DFT results

mBEEF run on Bi2Mg4O [#139] finished: volume = 20.1 Å³/atom